Relaxed structures from a DFT study of Be on Ga's site at the threading screw (c-type) dislocation in GaN (P63mc)

They can include metastable forms and reference structures, such as a clean host or a free molecule. Learned potentials proposed many of the starting structures, and made any amorphous part.

The defect in the dipole's cell (BeGa335N336, charge -1), relaxed in r2SCAN:
672
Lattice="17.5781 -19.2567 2.5678 20.6375 19.2567 -2.5087 0 0 10.3674" pbc="T T T"
N 15.38 13.313 -1.39
N 16.965 10.544 -1.336
N 23.314 10.56 -1.302
N 24.899 13.322 -1.287
N 20.138 10.557 -1.24
N 18.545 13.32 -1.183
N 21.723 13.324 -1.155
N 23.295 16.09 -0.982
Ga 13.751 8.712 -0.917
Ga 26.53 8.709 -0.89
N 20.118 16.086 -0.936
Ga 15.345 11.469 -0.799
Ga 15.344 5.958 -0.657
Ga 24.929 5.977 -0.684
Ga 16.94 8.713 -0.682
Ga 23.333 8.723 -0.668
Ga 24.93 11.467 -0.73
Ga 20.136 8.721 -0.597
Ga 18.535 11.468 -0.614
Ga 21.732 11.47 -0.594
Ga 16.931 14.222 -0.564
Ga 18.541 5.969 -0.509
Ga 21.735 5.977 -0.516
Ga 20.126 14.216 -0.452
Ga 23.323 14.218 -0.503
Ga 23.331 3.239 -0.354
Ga 16.952 3.217 -0.327
Ga 20.144 3.227 -0.281
N 4.254 3.242 -0.245
Ga 18.514 16.959 -0.225
Ga 21.704 16.964 -0.214
Ga 12.197 0.463 0.022
Ga 15.383 0.469 -0.008
Ga 18.567 0.472 0.002
Ga 21.742 0.483 0.005
Ga 24.897 0.51 -0.029
N 32.828 3.214 0.013
N 7.498 3.233 0.062
N 9.264 0.388 0.237
Ga 2.637 2.288 0.24
Ga 23.386 -2.261 0.371
Ga 5.831 2.287 0.358
Ga 34.465 2.258 0.401
N 28.27 -3.153 0.467
Ga 13.824 -2.286 0.482
N 31.233 5.948 0.48
N 9.054 5.956 0.503
Ga 26.572 -2.239 0.591
Ga 31.274 2.201 0.625
N 29.594 3.176 0.62
N 10.621 8.713 0.695
N 29.658 8.718 0.736
Ga 24.983 -5.01 0.775
N 8.949 -3.153 0.779
N 10.739 3.219 0.81
N 7.432 -5.935 0.922
Ga 12.242 -5.03 0.909
Ga 10.634 -2.248 0.94
Ga 9.053 2.388 0.875
Ga 7.396 5.036 0.874
Ga 32.873 4.995 0.863
N 28.077 5.943 0.926
N 12.222 5.952 0.973
N 13.793 8.708 1.04
Ga 10.65 -7.783 1.142
Ga 26.573 -7.768 1.075
N 31.384 -3.15 1.144
Ga 8.988 7.787 1.149
N 26.492 8.719 1.066
Ga 28.159 -4.979 1.171
N 15.391 11.455 1.156
N 24.904 11.489 1.226
N 5.816 -3.17 1.321
N 26.5 3.165 1.319
Ga 29.721 4.974 1.308
N 15.371 5.928 1.3
N 24.905 5.95 1.271
N 16.963 8.697 1.273
N 23.316 8.719 1.286
N 18.553 11.474 1.34
Ga 29.742 -7.772 1.443
Ga 9.064 -4.993 1.365
N 13.799 3.143 1.44
Ga 10.584 5.031 1.392
N 18.55 5.939 1.446
N 21.729 5.95 1.439
N 20.138 8.712 1.357
N 21.727 11.481 1.36
N 16.975 14.24 1.391
Ga 7.48 -7.783 1.499
N 34.52 -3.161 1.53
Ga 29.744 -2.176 1.515
Ga 12.164 7.797 1.536
Ga 28.12 7.777 1.541
N 20.14 14.239 1.502
N 23.312 14.249 1.452
N 16.969 3.171 1.63
N 23.331 3.183 1.603
Ga 13.756 10.551 1.646
Ga 31.327 -5.011 1.679
N 7.165 -0.375 1.669
N 28.253 0.349 1.688
N 20.15 3.182 1.675
Ga 26.526 10.552 1.716
N 18.549 16.996 1.728
N 21.716 17.001 1.74
Ga 5.878 -5.038 1.788
N 4.168 -0.393 1.813
Ga 28.144 2.285 1.814
Ga 26.535 5.04 1.802
Ga 15.346 7.792 1.84
Ga 24.934 7.801 1.844
Ga 15.364 13.276 1.844
Ga 7.397 -2.257 1.894
N 1.028 -0.41 1.865
N 32.88 -0.37 1.874
N 36.071 -0.411 1.943
N 15.41 0.397 1.948
N 24.971 0.41 1.933
Ga 13.751 5.034 1.869
Ga 16.947 10.54 1.894
Ga 23.335 10.556 1.928
Ga 24.93 13.311 1.94
N 29.555 -0.277 2.03
N 12.25 0.293 1.978
N 18.584 0.421 1.958
N 21.769 0.426 1.962
Ga 18.543 7.798 1.997
Ga 21.738 7.806 1.999
Ga 20.137 10.553 1.99
Ga 18.536 13.3 2.048
Ga 12.23 2.223 2.056
Ga 16.949 5.047 2.097
Ga 23.34 5.057 2.076
Ga 21.732 13.303 2.074
Ga 4.25 -2.283 2.195
Ga 32.901 -2.28 2.167
N 2.625 2.35 2.196
Ga 20.145 5.054 2.159
Ga 23.322 16.055 2.244
N 15.41 -16.028 2.321
N 18.619 -16.022 2.26
N 17.013 -2.337 2.277
N 20.204 -2.326 2.256
N 23.408 -2.323 2.331
Ga 8.807 0.344 2.312
Ga 15.38 2.291 2.317
Ga 24.947 2.309 2.262
N 5.809 2.38 2.307
Ga 20.124 16.045 2.292
N 13.834 -2.362 2.434
Ga 18.563 2.303 2.394
Ga 21.753 2.31 2.387
N 34.447 2.335 2.363
N 17.006 -13.29 2.51
N 20.216 -13.283 2.515
N 18.61 -5.072 2.483
N 21.809 -5.063 2.529
N 18.609 -10.549 2.609
N 17.009 -7.816 2.631
N 20.212 -7.807 2.616
N 15.416 -5.083 2.584
N 26.644 -2.353 2.567
Ga 2.603 0.461 2.598
Ga 5.719 0.473 2.59
N 31.234 2.412 2.63
N 13.792 -13.299 2.661
N 23.428 -13.286 2.693
N 15.402 -10.558 2.688
N 21.817 -10.544 2.685
N 25.008 -5.05 2.731
Ga 17.003 -0.452 2.698
Ga 20.181 -0.444 2.696
Ga 23.372 -0.431 2.716
Ga 26.579 -0.437 2.716
Ga 34.472 0.434 2.714
Ga 31.365 0.536 2.697
Ga 37.655 0.451 2.681
Ga 17.021 -16.975 2.815
N 13.81 -7.823 2.797
N 23.413 -7.799 2.752
Ga 13.844 -0.459 2.753
N 8.966 2.272 2.83
N 7.426 5.063 2.828
N 32.85 5.058 2.821
N 12.199 -10.549 2.913
N 25.018 -10.546 2.915
N 12.231 -5.096 2.862
N 10.679 -2.423 2.9
N 26.603 -7.793 3.031
Ga 18.614 -3.201 2.975
Ga 21.803 -3.187 3.007
Ga 4.205 3.213 2.981
Ga 15.419 -14.232 3.134
Ga 18.61 -14.222 3.066
N 10.609 -7.78 3.1
N 28.203 -5.061 3.129
Ga 15.442 -3.213 3.066
Ga 10.717 -0.537 3.109
N 9.035 7.774 3.108
Ga 21.797 -14.218 3.151
Ga 17.016 -11.475 3.242
Ga 20.204 -11.465 3.243
Ga 17.026 -5.964 3.203
Ga 20.208 -5.951 3.179
Ga 25.003 -3.163 3.176
Ga 15.429 -8.728 3.344
Ga 18.614 -8.714 3.257
Ga 21.799 -8.704 3.322
Ga 23.392 -5.938 3.305
N 9.011 -4.998 3.326
Ga 7.38 3.182 3.274
Ga 32.861 3.173 3.258
N 29.638 4.999 3.277
Ga 13.826 -11.484 3.392
Ga 23.387 -11.463 3.403
N 29.787 -7.787 3.401
Ga 13.851 -5.982 3.384
Ga 12.301 -3.245 3.365
N 10.629 4.977 3.354
Ga 24.978 -8.704 3.535
N 7.436 -7.764 3.457
N 29.927 -2.474 3.468
N 12.206 7.762 3.495
N 28.072 7.777 3.5
Ga 12.237 -8.719 3.572
Ga 26.562 -5.942 3.597
N 31.417 -5.07 3.63
N 13.791 10.542 3.602
Ga 10.65 -11.49 3.683
Ga 10.655 -5.944 3.728
N 5.847 -4.986 3.747
Ga 28.193 -3.228 3.688
Ga 8.982 5.933 3.727
Ga 31.286 5.921 3.702
N 26.49 10.554 3.673
N 27.957 2.263 3.771
N 13.795 4.992 3.827
N 26.457 5.04 3.758
N 15.376 7.773 3.796
N 24.895 7.8 3.799
N 16.962 10.548 3.848
N 15.373 13.323 3.797
Ga 9.064 -8.711 3.902
Ga 28.153 -8.701 3.866
N 7.43 -2.175 3.853
Ga 29.66 3.168 3.906
Ga 10.575 8.713 3.922
N 20.134 10.561 3.944
N 23.312 10.562 3.882
N 24.897 13.323 3.897
Ga 29.75 -5.95 4.028
Ga 9.079 -3.172 3.984
N 12.242 2.18 4.001
Ga 10.567 3.144 4.002
N 23.3 5.041 4.029
N 18.549 7.788 3.951
N 21.722 7.799 3.953
Ga 29.704 8.701 3.963
N 18.536 13.332 4.003
N 21.72 13.327 4.029
Ga 7.479 -5.941 4.149
N 32.986 -2.243 4.116
Ga 29.707 -0.694 4.126
N 16.964 5.018 4.052
N 20.135 5.032 4.113
N 4.257 -2.235 4.151
N 24.863 2.28 4.213
Ga 12.155 5.942 4.2
Ga 28.116 5.945 4.153
N 20.112 16.09 4.248
N 23.293 16.091 4.201
N 15.38 2.25 4.271
N 18.552 2.268 4.348
N 21.719 2.278 4.341
Ga 13.75 8.714 4.267
Ga 26.527 8.713 4.294
Ga 31.387 -3.279 4.399
Ga 15.343 11.477 4.385
Ga 5.897 -3.182 4.546
N 5.851 0.535 4.522
Ga 26.502 3.25 4.549
Ga 15.343 5.959 4.526
Ga 24.923 5.981 4.5
Ga 16.939 8.716 4.502
Ga 23.331 8.725 4.516
Ga 24.928 11.468 4.454
N 20.146 -0.482 4.65
N 31.291 0.389 4.642
N 2.647 0.501 4.551
N 37.674 0.491 4.635
Ga 20.133 8.725 4.586
Ga 18.53 11.476 4.568
Ga 21.73 11.472 4.59
Ga 16.92 14.245 4.617
N 13.773 -0.509 4.71
N 16.97 -0.491 4.653
N 23.291 -0.48 4.667
N 26.354 -0.498 4.662
N 34.485 0.476 4.67
Ga 13.742 3.205 4.662
Ga 18.539 5.971 4.674
Ga 21.731 5.98 4.668
Ga 20.123 14.22 4.732
Ga 23.322 14.219 4.68
N 17.012 -16.919 4.771
Ga 34.509 -3.207 4.763
Ga 23.322 3.242 4.829
N 18.594 -3.228 4.93
Ga 7.506 -0.406 4.907
Ga 27.956 0.512 4.875
N 4.252 3.242 4.938
Ga 16.95 3.218 4.856
Ga 20.14 3.229 4.902
N 18.608 -14.176 5.021
N 15.389 -3.235 5.023
N 21.796 -3.223 4.964
Ga 4.258 -0.451 5.046
Ga 18.506 16.968 4.957
Ga 21.701 16.965 4.969
N 15.408 -14.186 5.089
N 21.806 -14.166 5.105
N 20.21 -5.964 5.134
N 25.004 -3.217 5.136
Ga 1.056 -0.461 5.093
N 10.464 -0.407 5.09
N 17.007 -11.446 5.196
N 20.211 -11.438 5.196
N 18.61 -8.705 5.211
N 17.003 -5.971 5.158
Ga 32.868 -0.473 5.162
Ga 36.08 -0.472 5.165
Ga 12.196 0.463 5.206
Ga 15.381 0.469 5.176
Ga 18.561 0.473 5.186
Ga 21.727 0.485 5.19
Ga 24.861 0.512 5.157
N 7.497 3.233 5.245
N 32.773 3.156 5.218
N 13.804 -11.455 5.348
N 15.404 -8.713 5.298
N 21.816 -8.703 5.276
N 13.795 -5.97 5.341
N 23.417 -5.962 5.262
N 12.166 -3.211 5.329
N 23.414 -11.445 5.358
N 9.264 0.388 5.421
Ga 2.635 2.288 5.423
Ga 15.413 -16.068 5.544
Ga 18.603 -16.052 5.488
N 12.198 -8.714 5.529
N 25.018 -8.712 5.492
Ga 17.004 -2.285 5.505
Ga 20.19 -2.278 5.484
Ga 5.83 2.287 5.541
N 10.607 -11.48 5.64
N 26.619 -5.952 5.557
N 28.227 -3.174 5.637
Ga 23.376 -2.262 5.555
Ga 34.447 2.258 5.588
Ga 17.011 -13.308 5.739
Ga 20.196 -13.296 5.744
N 10.591 -5.944 5.688
Ga 18.608 -5.036 5.712
Ga 13.823 -2.286 5.666
N 31.223 5.94 5.659
N 9.054 5.957 5.687
Ga 18.607 -10.547 5.839
N 28.201 -8.717 5.824
Ga 20.204 -7.787 5.846
Ga 15.423 -5.043 5.814
Ga 21.797 -5.027 5.758
Ga 26.555 -2.231 5.78
Ga 13.828 -13.318 5.89
Ga 23.38 -13.298 5.92
Ga 15.42 -10.557 5.918
Ga 21.795 -10.54 5.914
N 9.021 -8.712 5.859
Ga 17.016 -7.797 5.861
Ga 31.227 2.062 5.936
N 29.596 3.142 5.859
N 10.621 8.716 5.879
N 29.658 8.714 5.92
Ga 13.83 -7.801 6.027
Ga 23.392 -7.781 5.981
N 29.793 -5.935 5.986
Ga 24.98 -5.011 5.957
N 8.949 -3.153 5.963
N 10.739 3.22 5.993
Ga 32.854 4.967 6.033
Ga 12.235 -10.562 6.14
Ga 24.981 -10.546 6.143
N 7.431 -5.934 6.106
Ga 12.242 -5.031 6.093
Ga 10.633 -2.248 6.124
Ga 9.052 2.388 6.058
Ga 7.396 5.037 6.058
N 28.073 5.937 6.109
N 12.221 5.954 6.157
N 13.792 8.71 6.223
Ga 10.65 -7.783 6.327
Ga 26.57 -7.77 6.26
N 31.37 -3.128 6.327
Ga 8.989 7.789 6.333
N 26.493 8.718 6.251
N 15.389 11.46 6.339
Ga 28.148 -4.978 6.362
N 24.904 11.489 6.41
Ga 9.063 -4.993 6.549
N 5.816 -3.169 6.505
N 26.473 3.175 6.504
Ga 29.717 4.967 6.496
N 15.37 5.929 6.483
N 24.901 5.954 6.455
N 16.962 8.699 6.456
N 20.137 8.712 6.54
N 23.315 8.72 6.47
N 18.553 11.473 6.522
N 21.727 11.481 6.544
Ga 29.741 -7.767 6.626
N 13.798 3.143 6.623
Ga 10.584 5.031 6.575
N 18.548 5.941 6.629
N 21.726 5.952 6.623
N 16.978 14.238 6.571
N 23.313 14.249 6.635
Ga 7.48 -7.783 6.683
N 34.493 -3.128 6.721
Ga 29.71 -2.151 6.68
Ga 12.164 7.798 6.72
Ga 28.12 7.774 6.726
N 20.141 14.239 6.685
N 28.125 0.332 6.84
N 16.967 3.171 6.814
N 23.32 3.186 6.786
Ga 13.755 10.554 6.829
Ga 31.324 -4.99 6.866
N 7.165 -0.375 6.852
N 20.146 3.184 6.858
Ga 26.527 10.551 6.9
N 18.554 16.999 6.911
N 21.719 17.001 6.923
Ga 5.878 -5.038 6.972
N 1.028 -0.409 7.048
N 4.168 -0.393 6.997
Ga 28.101 2.266 7.003
Ga 26.528 5.043 6.991
Ga 15.345 7.794 7.024
Ga 24.932 7.803 7.029
Ga 15.361 13.282 7.024
Ga 7.397 -2.257 7.078
N 36.072 -0.402 7.122
N 29.437 -0.256 7.099
N 15.409 0.397 7.132
N 18.579 0.421 7.142
N 21.758 0.427 7.147
N 24.943 0.415 7.12
Ga 13.751 5.035 7.053
Ga 16.946 10.542 7.077
Ga 23.334 10.557 7.111
Ga 24.931 13.311 7.124
N 32.808 -0.253 7.154
N 12.249 0.293 7.162
Ga 12.229 2.223 7.24
Ga 18.542 7.799 7.181
Ga 21.737 7.807 7.183
Ga 20.137 10.553 7.173
Ga 18.538 13.297 7.229
Ga 16.948 5.048 7.281
Ga 20.143 5.055 7.343
Ga 23.336 5.059 7.26
Ga 21.733 13.303 7.258
N 18.614 -16.024 7.443
Ga 4.249 -2.283 7.378
N 20.201 -2.326 7.44
Ga 32.869 -2.195 7.361
Ga 24.932 2.313 7.449
N 2.627 2.351 7.379
Ga 23.324 16.054 7.428
N 15.397 -16.035 7.501
N 17.011 -2.337 7.461
N 23.403 -2.323 7.515
Ga 8.806 0.344 7.495
Ga 15.379 2.291 7.501
N 5.81 2.379 7.491
N 34.47 2.36 7.545
Ga 20.128 16.045 7.474
N 13.834 -2.362 7.618
Ga 18.56 2.303 7.578
Ga 21.747 2.31 7.571
N 17.001 -13.294 7.693
N 20.214 -13.284 7.699
N 18.609 -5.073 7.667
N 21.808 -5.063 7.713
N 13.78 -13.314 7.847
N 18.608 -10.551 7.793
N 17.007 -7.818 7.815
N 20.211 -7.808 7.8
N 15.415 -5.084 7.768
N 26.636 -2.339 7.76
Ga 2.603 0.461 7.781
Ga 5.719 0.473 7.773
N 23.428 -13.285 7.877
N 15.398 -10.564 7.872
N 21.816 -10.544 7.869
N 23.413 -7.798 7.936
N 25.008 -5.049 7.913
Ga 13.843 -0.46 7.937
Ga 17.001 -0.453 7.882
Ga 20.176 -0.444 7.881
Ga 23.359 -0.431 7.901
Ga 26.557 -0.424 7.91
Ga 34.48 0.456 7.892
Ga 37.656 0.455 7.865
N 31.29 2.3 7.871
Ga 17.014 -16.975 7.998
N 13.809 -7.825 7.981
N 12.23 -5.096 8.046
N 8.967 2.271 8.014
N 7.426 5.063 8.012
N 32.85 5.074 7.99
N 12.196 -10.554 8.097
N 25.019 -10.543 8.1
N 10.679 -2.424 8.084
Ga 18.608 -14.223 8.25
N 26.606 -7.783 8.217
Ga 15.441 -3.214 8.25
Ga 18.613 -3.202 8.159
Ga 21.801 -3.188 8.191
Be 31.726 0.76 8.167
Ga 4.207 3.213 8.165
Ga 15.413 -14.238 8.318
Ga 21.796 -14.218 8.334
N 10.609 -7.782 8.284
N 28.209 -5.028 8.324
Ga 10.716 -0.537 8.293
N 9.035 7.774 8.291
Ga 17.014 -11.478 8.425
Ga 20.203 -11.465 8.426
Ga 18.613 -8.715 8.441
Ga 17.025 -5.966 8.387
Ga 20.208 -5.951 8.363
Ga 25.004 -3.162 8.358
Ga 32.878 3.195 8.413
Ga 15.427 -8.732 8.527
Ga 21.799 -8.704 8.506
Ga 23.394 -5.937 8.489
N 9.011 -4.998 8.51
Ga 12.301 -3.246 8.549
Ga 7.38 3.182 8.457
N 10.629 4.976 8.537
N 29.651 4.996 8.455
Ga 13.821 -11.494 8.575
Ga 23.388 -11.461 8.587
N 7.436 -7.765 8.641
N 29.787 -7.781 8.583
Ga 13.851 -5.983 8.568
N 29.948 -2.405 8.637
Ga 24.981 -8.699 8.718
N 12.206 7.761 8.679
N 28.075 7.772 8.684
Ga 12.237 -8.723 8.756
Ga 26.569 -5.927 8.781
N 31.414 -5.054 8.816
N 13.792 10.539 8.786
Ga 10.648 -11.498 8.867
Ga 10.655 -5.946 8.912
N 5.848 -4.986 8.931
Ga 28.227 -3.177 8.872
N 27.97 2.251 8.946
N 26.464 5.037 8.945
Ga 8.982 5.933 8.911
Ga 31.29 5.922 8.887
N 26.492 10.552 8.856
Ga 28.154 -8.697 9.049
N 7.431 -2.176 9.037
Ga 29.833 -0.521 9.046
Ga 29.685 3.138 9.021
N 13.796 4.991 9.011
N 15.376 7.771 8.98
N 24.897 7.798 8.983
Ga 9.064 -8.714 9.086
N 18.551 7.786 9.134
N 21.724 7.797 9.136
Ga 10.575 8.712 9.105
Ga 29.705 8.7 9.146
Ga 29.751 -5.942 9.209
Ga 9.08 -3.173 9.167
N 12.242 2.18 9.185
Ga 10.567 3.144 9.186
N 16.965 5.017 9.235
N 23.305 5.038 9.213
Ga 7.479 -5.942 9.333
N 32.998 -2.253 9.3
N 4.259 -2.236 9.334
N 20.137 5.03 9.297
Ga 28.126 5.935 9.335
N 24.876 2.28 9.401
Ga 12.155 5.941 9.383
N 15.381 2.25 9.455
N 18.556 2.268 9.532
N 21.725 2.277 9.525
Ga 31.375 -3.256 9.573
Ga 5.898 -3.182 9.729
N 2.652 0.501 9.734
N 5.853 0.535 9.706
Ga 26.527 3.237 9.727
N 16.974 -0.49 9.837
N 20.155 -0.481 9.835
N 31.403 0.477 9.759
N 34.52 0.489 9.849
N 37.685 0.493 9.819
Ga 13.743 3.205 9.846
Ga 34.521 -3.218 9.938
N 13.775 -0.509 9.893
N 23.317 -0.478 9.854
N 26.422 -0.485 9.878
N 17.018 -16.915 9.954
N 18.597 -3.227 10.114
N 21.803 -3.221 10.148
Ga 7.508 -0.406 10.09
Ga 28.072 0.459 10.07
N 18.61 -14.174 10.204
N 15.391 -3.235 10.207
Ga 4.261 -0.451 10.23
N 15.413 -14.177 10.273
N 21.807 -14.165 10.288
N 17.004 -5.97 10.341
N 20.212 -5.963 10.318
N 25.017 -3.217 10.32
Ga 1.062 -0.462 10.277
Ga 32.905 -0.502 10.272
N 10.465 -0.407 10.274
N 17.01 -11.442 10.379
N 20.212 -11.437 10.38
N 18.611 -8.704 10.395
N 23.42 -5.96 10.446
Ga 36.094 -0.471 10.35
N 13.806 -11.451 10.53
N 23.415 -11.444 10.541
N 15.405 -8.711 10.482
N 21.817 -8.702 10.46
N 13.795 -5.97 10.525
N 12.167 -3.211 10.513
Ga 15.427 -16.057 10.731
Ga 18.608 -16.05 10.671
N 12.199 -8.712 10.713
N 25.021 -8.71 10.676
N 26.626 -5.945 10.74
Ga 17.006 -2.285 10.689
Ga 20.195 -2.278 10.668
N 10.609 -11.479 10.824
Ga 17.015 -13.303 10.922
Ga 20.197 -13.295 10.928
N 10.591 -5.944 10.872
Ga 18.61 -5.036 10.896
Ga 21.799 -5.026 10.941
Ga 18.609 -10.545 11.023
N 9.021 -8.712 11.043
N 28.202 -8.718 11.007
Ga 17.017 -7.795 11.045
Ga 20.205 -7.786 11.029
Ga 15.424 -5.043 10.998
Ga 13.83 -13.313 11.069
Ga 23.38 -13.297 11.103
Ga 15.422 -10.555 11.101
Ga 21.796 -10.539 11.097
Ga 13.831 -7.8 11.21
Ga 23.393 -7.78 11.165
N 29.798 -5.942 11.166
Ga 12.236 -10.56 11.323
Ga 24.982 -10.544 11.327
